Formula  Space group  Case  Method  Remark  Result
the second transition state in the aqueous cleavage of the Ga-O bond of Ga(OH)2(H2O)-OSi(OH)3 (a cluster model of a silicate of Ga) by HF  -  3 further explicit waters, etchant at 1 mol/L, a path on which the metal first binds the new group; at this point: H transfer  B3LYP-D4/C-PCM  -  Ga–O distance to the leaving group 1.942 Å; imag. freq. (abs. value) 529 cm⁻¹
low-cristobalite SiO<sub>2</sub>(101) (single-silanol coverage: 4.9 nm⁻²)  -  band of the O-H stretch of OH bonded to B (one mode per cell) at the reacting site before the step B-O-H* + Hf(NMe2)4 → B-O-Hf(NMe2)3* + HNMe2 (earlier: BCl3 binds at O-H and loses Cl as HCl, then H2O replaces the grafted group's Cl with OH, releasing HCl (twice)), 1.6 nm² cell  PBEsol  such values missed their lab check in r2SCAN+rVV10  harmonic normal-mode frequency 3706 cm⁻¹
the reaction CH2CHCH* → CHCHCH* + H* on Si-terminated Mo5Si3(110)  -  -  optB88-vdW//rev-vdW-DF2  the same calculation in rev-vdW-DF2 missed its lab check  forward barrier E<sub>a</sub>,fwd, referenced to the adsorbed reactant 0.90 eV
NbSi2  P6222  free-standing 0.97 nm diameter [10-10] nanowire, 42 atoms per repeat, as Nb14Si28  RPBE on rescaled r²SCAN geometries  -  density of states at the Fermi level 0.439 states/(eV atom)
antipolar orthorhombic (Pbca) HfO2 with La on 6.25% of the cation sites and compensating vacancies on 1.56% of the O sites, with the dopants filling adjacent cation planes in turn, normal to the polar phase's b axis  -  stress-free, Hf30La2O63 cell  LDA  not checked against measurements  ΔE vs. Pca2_1 -16.3 meV per formula unit
amorphous indium gallium zinc oxide with an atomic ratio of In:Ga:Zn = 1:3:6  -  Ga atom (bonded to 4 O; 3.72 Å from the defect) at an O vacancy holding one H (charge -1; as H on metal; the missing O was bonded to 1 Ga and 3 Zn; nearest metals Zn at 1.5 Å, Ga at 1.7 Å, Zn at 2.0 Å, Zn at 2.3 Å and Ga at 3.4 Å)  HSE06 on r²SCAN geometries  such values missed their lab check; a learned potential made the glass; metals trap two of the electrons, and in HSE06 such forms are almost never as stable as charge +1  C_Q(⁷¹Ga) 20.8 MHz
HfN  Fm-3m  free-standing 2.99 nm thick (111) film, 23 atomic layers, both faces Hf-terminated  RPBE on rescaled r²SCAN geometries  this method missed its lab check on elements' work functions  workfunction ϕ 4.37 eV
zinc-blende ZnS  F-43m  antisite sulfur on the zinc sublattice, net spin 1 μB at charge +1 and 0 μB at charge 0  HSE06  such energies were too low in their lab check  vertical photoluminescence energy for electron capture at charge +1 2.08 eV; vertical photoionization energy for electron emission from charge state 0 3.20 eV; vertical emission energy for radiative hole capture at charge state 0 0.18 eV; vertical photoionization energy for hole emission from charge state +1 1.30 eV
elementary step SiBr<sub>2</sub>N(CH<sub>3</sub>)<sub>2</sub>(ad) → N(CH<sub>3</sub>)<sub>2</sub>(ad) + SiBr<sub>2</sub>(ad) on HfSi(210) terminated by Si atoms (axis order b < c < a)  -  -  harmonic transition-state theory on optB88-vdW//rev-vdW-DF2  the same calculation in rev-vdW-DF2 missed its lab check on barriers; a bond is so stretched that an adsorbate may be little more than its pieces; the barrier may be far too high, as the path may not begin at the reactant's lowest pose  log₁₀ of the forward rate constant k<sub>f</sub> (s⁻¹) at 200 °C 0.1; log₁₀ of the forward rate constant k<sub>f</sub> (s⁻¹) at 300 °C 2.4; log₁₀ of the forward rate constant k<sub>f</sub> (s⁻¹) at 400 °C 4.1
a bilayer of ZrSSe (S-Zr-Se from the bottom) on ZrS2 in AbC CbA stacking  -  sites lettered from the bottom, anions in capitals, strained to a common lattice  r²SCAN+rVV10  not checked against measurements  energy referenced to the AbC AcB stacking order 62.01 meV per unit cell; interlayer spacing d (between the facing atomic planes) 3.560 Å; electrostatic potential step Δφ across the slab (vacuum above minus below) -53.3 mV
tungsten  Im-3m  ordered alloy formed by replacing 1 out of every 16 W atoms with Si, neutral W15Si cell of symmetry Pm-3m, in tension along [100], other stresses relaxed  r2SCAN  -  deformation energy ΔE at 14% strain in tension 237.2 meV/atom; deformation energy ΔE at 15% strain in tension 259.8 meV/atom; deformation energy ΔE at 16.2% strain in tension 288.7 meV/atom; deformation energy ΔE at 17.5% strain in tension 316.6 meV/atom
gaseous LaEt2(NH2)  -  name: amidodiethyllanthanum  r²SCAN-D4//ωB97X-D3(BJ)  not checked against measurements  ionisation energy (vertical) 7.05 eV; adiabatic ionization energy 6.30 eV; adiabatic electron affinity (EA_a) 0.33 eV; vertical electron detachment energy of the anion 0.59 eV
[Fe(CN)<sub>2</sub>(H<sub>2</sub>O)<sub>4</sub>]⁺ dissolved in water  -  octahedral, doublet, ligand bound by 2 C; ligand, in any protonation state: cyanide  B3LYP-D4/C-PCM with no outer waters  -  harmonic frequency of the highest-energy normal mode 3797 cm⁻¹
the reaction Rh(acac)(CO)2* → Rh(CO)2* + acac* on Rh(211) precovered with 5.6 Al per nm²  -  1.78 nm² cell, acac: acetylacetonate  harmonic transition-state theory on optB88-vdW//rev-vdW-DF2  the same calculation in rev-vdW-DF2 missed its lab check on clean surfaces' barriers; it may split as it lands; the barrier may be too high, as the path starts above the reactants' lowest state; may be too fast, as any rise to the separated fragments isn't counted; further bonds break past the saddle  log₁₀ of the forward rate constant k<sub>f</sub> (s⁻¹) at 200 °C -3.0; log₁₀ of the forward rate constant k<sub>f</sub> (s⁻¹) at 300 °C 0.1; log₁₀ of the forward rate constant k<sub>f</sub> (s⁻¹) at 400 °C 2.2
Al(N(CH<sub>3</sub>)<sub>3</sub>)/RuAl(110) (Al/Ru-terminated)  -  -  rev-vdW-DF2  -  net atoms-in-molecules (AIM) charge of the adsorbate 1.41 e; work function change upon adsorption at one adsorbate per 1.01 nm² -2.05 eV; highest-frequency harmonic mode of the adsorbate 3036 cm⁻¹
amorphous InGaZnO<sub>4</sub> with no surface termination  -  one impact of a neutral 25 eV H atom, incident along the normal, on a line that passes 0.86 Å from O 2.0 Å below the top and 1.02 Å from Zn 2.0 Å below the top, slab at 0 K, at the moment of the greatest force on the projectile  r²SCAN molecular dynamics  the slab is thin for this impact; one trajectory, not a mean; a learned potential made the glass  height of the topmost host atom minus that of the projectile 1.65 Å
bixbyite yttria  -  bismuth incorporated on the yttrium sublattice, charge -3, spin 1/2, on the Y site with 6 O at a mean 2.28 Å, about C1 symmetry, nucleus: Y with 6 O at 2.13 to 2.48 Å, 3.28 Å from the atom with the most spin  DD-PBE0 on HSE06 geometries  this charge is never the stable one; the isotropic part lacks core polarization  A<sub>iso</sub>(⁸⁹Y) -14.9 MHz; A<sub>dip</sub>(⁸⁹Y) (A∥ = A<sub>iso</sub> + 2A_dip) -2.21 MHz
surface reaction cyclo[C(O)CCHCHCHCH](ads) → cyclo[C(O)CCCHCHCH](ads) + H(ads) on Ir(100)  -  -  rev-vdW-DF2  this method missed its lab check  forward barrier E<sub>a</sub>,fwd, referenced to the adsorbed reactant 0.56 eV
β-silicon nitride  -  boron incorporated on the silicon sublattice complexed with magnesium incorporated on the silicon sublattice, charge 0, spin 1/2, about C1 symmetry, nucleus: Si with 4 N at 1.63 to 2.03 Å, 2.74 Å from the atom with the most spin  HSE06  -  spin density integrated over the atom's Voronoi cell 0.022 electrons; s contribution to the site's PAW-sphere spin magnetisation 0.002 electrons; N<sub>p</sub>↑ − N<sub>p</sub>↓ in the atom's PAW sphere 0.012 electrons; d contribution to the site's PAW-sphere spin magnetisation 0.001 electrons
o-hafnia  Pca2<sub>1</sub>  fluorine incorporated on the oxygen sublattice complexed with nitrogen incorporated on the oxygen sublattice, charge -1, spin 1/2, on the O site with 3 Hf at a mean 2.10 Å and the O site with 4 Hf at a mean 2.18 Å, about C1 symmetry, nucleus: Hf with 6 O at 2.07 to 2.42 Å and 1 F at 2.15 Å, with the most spin  HSE06  hardly checked against measurements for such a metal; this charge is never the stable one; the electron may be partly the host's own; the orbital term is left out, and may be large; the isotropic part lacks core polarization  ¹⁷⁷Hf isotropic hyperfine parameter a<sub>iso</sub> -9.71 MHz; ¹⁷⁷Hf anisotropic hyperfine parameter b (A∥ = a + 2b) 6.55 MHz
silicon  Fd-3m  interstitial Ti at the Frank partial of vacancy type, Burgers vector 1/3⟨111⟩, line along ⟨110⟩, fault plane (111), core structure: 5/7 ring, with every atom fourfold, one defect per 15.4 Å of line  r2SCAN  an electronic state is unsure  shortest interatomic distance from Ti in the bulk crystal (charge state +1) 2.47 Å; Lowdin charge of Ti, bulk defect in charge state +1 0.51 e; Hirshfeld magnetic moment of Ti in the bulk in charge state +1 1.41 μ_B
amorphous phase of La<sub>2</sub>Hf<sub>2</sub>O<sub>7</sub>  -  reaction Hf-O + H2O → Hf-OH + H-O of one molecule with one Hf-O bond, at one 2.03 Å bond picked for a low transition state, with the attacked Hf bonded to 6 O, and the leaving O to 1 Hf and 3 La at angles of 87°, 95° and 96° to the bond  r²SCAN+rVV10  a learned potential made the glass; the molecule falls apart with no barrier; the attacked bond doesn't fully break  calculated HOMO–LUMO gap of the product cell at Γ 4.18 eV
germanium (100) surface in the 2×1 reconstruction with one hydrogen atom at each end of every dimer  -  etch step (*Ge)2(*GeH)Ge(OH) + H2O(g) + H2O(g) → (*Ge)(*GeH)Ge(OH)2 + *GeH + H2O(g) (H2O breaking the Ge-Ge back bond, with a second H2O as the proton's relay), 1.28 nm² cell  rev-vdW-DF2//r²SCAN+rVV10  r2SCAN+rVV10 missed its lab check on barriers  barrier height ΔE‡ above the adsorbed pre-reaction complex 1.80 eV; ΔE‡ measured from the separated reactants 0.88 eV; reverse activation energy relative to the adsorbed products 0.87 eV
amorphous gallium-zinc oxide (2:1 Ga:Zn)  -  O atom (bonded to 2 Ga and 2 Zn; 3.73 Å from the defect) at an O vacancy holding two H (charge 0; as two H on metals; the missing O was bonded to 2 Ga and 1 Zn; nearest metals Ga at 1.7 Å, Ga at 1.9 Å, Zn at 2.0 Å, Zn at 3.0 Å and Ga at 3.1 Å)  LAK on r²SCAN geometries  such values missed their lab check; a learned potential made the glass  C_Q(¹⁷O) 2.69 MHz
near-interfacial interstitial C in a stack of nitrided SiO<sub>2</sub> on the polar faces of 4H-SiC  -  5.9 Å into the 4H-SiC from interface 1, the Si face, (0001), of 4H-SiC against nitrided SiO2, bonded to 1 C + 2 Si at charge +2, bonded to 1 C + 3 Si at charge -2  HSE06  one site in one model; its rebonding leaves an atom further out short of a bond; this method missed its lab check  vertical -1 → -2 trap level referenced to the VBM of 4H-SiC 3.07 eV; E<sub>rel</sub> (q: -1 → -2, after the vertical transition) 0.50 eV; vertical -2 → -1 trap level referenced to the VBM of 4H-SiC 2.06 eV; E<sub>rel</sub> (q: -2 → -1, after the vertical transition) 0.51 eV; ΔQ (-1/-2) 1.3 amu^½ Å
rhombohedral LAO  -  fluorine incorporated on the oxygen sublattice complexed with strontium incorporated on the lanthanum sublattice, charge 0  r2SCAN  such values missed their lab check  mean initial-state O 1s binding energy shift of 4 atoms at 2.4 Å from the defect centre, relative to the pristine crystal 0.00 eV; mean initial-state O 1s binding energy shift of 4 atoms at 3.4 Å from the defect centre, relative to the pristine crystal -0.15 eV; mean initial-state O 1s binding energy shift of 4 atoms at 3.5 Å from the defect centre, relative to the pristine crystal 0.07 eV; mean initial-state O 1s binding energy shift of 2 atoms at 4.2 Å from the defect centre, relative to the pristine crystal 0.13 eV
isolated slab with 8 metal-atom layers built from bulk P21/c Hf<sub>0.5</sub>Zr<sub>0.5</sub>O<sub>2</sub> in the (011) orientation  -  Hf and Zr in alternate planes, with 3 HF taken up on each face per 38 Å² cell  r²SCAN+rVV10  not checked against measurements  surface excess stress parallel to the cell edge of length 5.11 Å (positive values indicate tension) -0.49 N/m; surface stress component perpendicular to the 5.11 Å axis (positive in tension) 0.31 N/m; absolute value of the shear surface stress τ<sub>xy</sub> with x parallel to the 5.11 Å lattice vector 0.31 N/m
intermediate in the aqueous oxidation of the Ge-Ge bond of Ge(OGeH3)(GeH3)2-GeH3 (a cluster model of germanium under its native oxide) by peracetic acid  -  3 further explicit waters, etchant at 1 mol/L, multistep oxidation; at this point: adduct  B3LYP-D4/C-PCM  -  Ge–Ge distance to the leaving group 2.451 Å
clean TiO<sub>2</sub> anatase (101)  -  ordered monolayer of the carboxylic acid C8H8O2 (R-COOH → RCOO* + H*, R = benzyl, H* on a surface anion), 5.17 molecules per nm², 2 per cell  rev-vdW-DF2  this kind of calculation missed its lab check; such changes were mostly too negative  vacuum level shift ΔE<sub>vac</sub> on coating, excluding band bending -0.80 eV
sapphire (aluminum oxide)  -  carbon incorporated on the aluminum sublattice complexed with lanthanum incorporated on the aluminum sublattice, in its lowest form at each charge  HSE06  not checked against measurements  formation energy relative to the unstrained crystal at -1.5% hydrostatic volume strain, charge +1, Fermi energy at the valence band edge 481 meV; formation energy relative to the unstrained crystal at +1.5% hydrostatic volume strain, charge +1, Fermi energy at the valence band edge -484 meV; formation energy at -2% (001) biaxial strain relative to the unstrained crystal, charge state +1, Fermi level at the valence band maximum 1025 meV; formation energy at +2% (001) biaxial strain relative to the unstrained crystal, charge state +1, Fermi level at the valence band maximum -830 meV; strain-induced shift in formation energy for the lowest-energy defect orientation, uniaxial stress along [100], -1% strain, q = +1, E<sub>F</sub> = E<sub>VBM</sub> 148 meV; strain-induced shift in formation energy for the lowest-energy defect orientation, uniaxial stress along [100], +1% strain, q = +1, E<sub>F</sub> = E<sub>VBM</sub> -183 meV
the reaction Al(C2H5)* → Al* + C2H5* on Al/Cu-terminated θ-CuAl2(101)  -  -  RPBE//rev-vdW-DF2  -  forward barrier E<sub>a</sub>,fwd, referenced to the adsorbed reactant 0.95 eV
AlSb  F-43m  recoiling Sb atom, bonded to 4 Al, 144-atom cell at 0 K, kicked along [-0.2 -1 -0.57], 29° from pointing at a bonded neighbour, on a line that passes 1.3 Å from the Al atom 2.3 Å ahead, one trajectory after a recoil of 17.2 eV  r²SCAN molecular dynamics  -  distance of the primary knock-on atom (PKA) from its initial position at 7.33 fs 0.38 Å; distance of the primary knock-on atom (PKA) from its initial position at 11.77 fs 0.60 Å; distance of the primary knock-on atom (PKA) from its initial position at 16.43 fs 0.82 Å; distance of the primary knock-on atom (PKA) from its initial position at 24.08 fs 1.15 Å; distance of the primary knock-on atom (PKA) from its initial position at 35.33 fs 1.57 Å; distance of the primary knock-on atom (PKA) from its initial position at 50.31 fs 2.07 Å